Q: What does EAM (force field) give for MgFePt2 intermetallic [P4/mmm, #123] ((001) in-plane biaxial strain of -0.5%) (remark: doubtful: it relaxed to a cell whose proportions differ from the given one's by over 8%)?
A: The lowest optical phonon at the zone centre (negative if imaginary) is 68.24 cm⁻¹.

Q: What does hybrid DFT (HSE06) give for NbNi5 [F-43m] (at 6 GPa)?
A: The volume is 11.2 Å³ per atom.

Task: estimate the DFT (PBEsol) result for HgCd3STe3 [R3m] (remark: without LO-TO splitting).
Answer: highest zone-center phonon 261 cm⁻¹

Task: estimate the r2SCAN+rVV10 result for LaCr2Si2C [P4/mmm, #123] (uniaxial strain ∥ [001]: +1%, transverse dimensions constant).
Answer: density of states within about 0.2 eV of the Fermi level 0.571 states/eV per atom, energy relative to the unstrained cell 1.253 meV/atom and uniaxial stress, positive in tension 2.719 GPa

Q: What does PET-OMAD-S (machine-learned potential) give for Ga4NAs3 [Amm2, #38] (remark: without LO-TO splitting)?
A: The highest zone-center phonon is 474 cm⁻¹.

Task: estimate the DFT (r2SCAN) result for MgGa2 intermetallic [P6/mmm, #191].
Answer: density of states within about 0.2 eV of the Fermi level 0.314 states/eV per atom, Drude plasma energy (mean over directions) 9.896 eV, Drude plasma energy (in the basal plane) 9.685 eV, Drude plasma energy (along c) 10.30 eV, resistivity times mean free path, ρλ (mean over directions) 7.692 10⁻¹⁶ Ω m² and resistivity times mean free path, ρλ (in the basal plane) 7.960 10⁻¹⁶ Ω m²

Q: What does HSE12s give for LaAgNiZn intermetallic [R3m, #160]?
A: The theoretical band gap is 0.00 eV.

Q: What does PET-OMat-S (machine-learned potential) give for ordered Ga0.25Al0.75P0.75Sb0.25 [Cm, #8] (under an applied pressure of 1 GPa)?
A: The volume is 22.7 Å³ per atom.

Task: estimate the DFT (LDA) result for IrCuAl2 intermetallic [Cmme, #67] (remark: doubtful: it includes the strain energy of another functional's geometry).
Answer: formation energy -0.67 eV per atom

Task: estimate the DFT (LDA) result for In2AlP2As [Cm].
Answer: formation energy -0.32 eV per atom

Task: estimate the DFT (PBEsol) result for Hg7Se5Te2 [R-3m, #166].
Answer: formation energy -0.10 eV per atom

Q: What does MS0 give for Cs2SrMgBr6 [Fm-3m]?
A: The theoretical smallest direct gap is 5.077 eV.

Task: estimate the PBEsol+DMFT result for SbRh3 [Pm-3m, #221].
Answer: largest lasting moment of a d shell in the paramagnet 0.053 μB, largest instantaneous moment of a d shell 1.226 μB and mass enhancement of the quasiparticles 1.164

In experiments on unstrained BaS (NaCl structure, Fm-3m), the band gap is 3.81 eV (2 K, indirect, X-Gamma).
Q: What does hybrid DFT (HSE06) give for BaS [R3m] (on the lattice of SrS)?
A: The theoretical band gap is 2.90 eV.

Task: estimate the DD-PBE0 result for HfGeSi2O8 [Immm, #71].
Answer: theoretical band gap 5.29 eV

Task: estimate the SevenNet-l3i5 (machine-learned potential) result for BN [F-43m, #216] (applied [110]–[001] shear of +1.5%).
Answer: energy relative to the unstrained cell 1.451 meV/atom and shear stress 5.233 GPa

Task: estimate the DFT (r2SCAN) result for CaAgCuSi2 (calcium silver copper silicide) [I-4m2, #119] (under an applied pressure of 1.5 GPa).
Answer: volume 17.3 Å³ per atom

Q: What does DFT (r2SCAN) give for SrBi2O6 [P-31m] (remark: without LO-TO splitting)?
A: The highest zone-center phonon is 578 cm⁻¹.

Task: estimate the DFT (PBEsol) result for Ti2VPt intermetallic [P4/mmm, #123] (constrained to the Hf2VPt lattice).
Answer: resistivity from phonons at 300 K (in the basal plane) 35.96 μΩ cm, resistivity from phonons at 300 K (along c) 61.28 μΩ cm, electron-phonon coupling constant λ 0.747 and electrons' mean free path at 300 K 2.249 nm

Task: estimate the DFT (PBEsol) result for PdIn intermetallic [R-3m, #166].
Answer: phonon-limited resistivity at 300 K 8.7 μΩ cm

Q: What does DFT (r2SCAN) give for SrTiF6 [R-3m] (-2.25% biaxial strain in the (0001) plane, other dimensions held)?
A: The lowest optical phonon at the zone centre (negative if imaginary) is -75.87 cm⁻¹, the mean electronic relative permittivity is 2.577, the long-wavelength refractive index (mean over directions) is 1.605 and the birefringence (extraordinary less ordinary index) is 0.039.

Q: What does DFT (PBEsol) give for ZrSSe [Pnma, #62] (remark: without LO-TO splitting)?
A: The highest zone-center phonon is 303 cm⁻¹.

Q: What does mBEEF give for TaHfWMo intermetallic [F-43m, #216]?
A: The formation energy is -0.02 eV per atom.

Task: estimate the r2SCAN+rVV10 result for ordered Pb2TeBr0.5Cl1.5 [Cm, #8].
Answer: electron effective mass 0.25 electron masses

Q: What does DFT (LDA) give for ScSi2 (scandium silicide) [P6/mmm, #191]?
A: The density of states within about 0.2 eV of the Fermi level is 0.575 states/eV per atom and the mean Fermi velocity is 6.157 10⁵ m/s.

Task: estimate the DFT (PBEsol) result for CaYAgS3 (calcium yttrium silver sulfide) [C2/m, #12] (remark: doubtful).
Answer: hole mass (harmonic mean over directions) 0.408 m_e

Q: What does hybrid DFT (HSE06) give for SiN3Cl [P2_1/m, #11]?
A: The theoretical smallest direct gap is 3.115 eV.

Q: What does DFT (r2SCAN) give for RbCdBiF6 (rubidium cadmium bismuth fluoride) [P312, #149] (constrained to the RbHgBiF6 lattice)?
A: The mean distance to the nearest neighbour is 2.331 Å and the mean distance from the Cd site to its 6 nearest neighbours is 2.259 Å.

Task: estimate the DFT (PBEsol) result for GaBP2 [Pmc21].
Answer: bulk modulus 117 GPa

Q: What does PET-MAD-S 1.6+D3(BJ) (machine-learned potential) give for RbMg4PAs2 [P4/mmm, #123]?
A: The bulk modulus is 32 GPa.

Task: estimate the DFT (PBEsol) result for InAl4Sb5 [I-4m2] (-2.4% biaxial strain in the (001) plane).
Answer: lowest optical phonon at the zone centre (negative if imaginary) 36.61 cm⁻¹

Q: What does r2SCANh give for ordered Ge0.25Si0.75 [R-3m, #166]?
A: The theoretical band gap is 1.18 eV.